Computed values

compound  space group  system  functional  volume [Å³/atom]
WMo3O12  #1  +3% biaxial strain in the (001) plane  HISS+SOC  13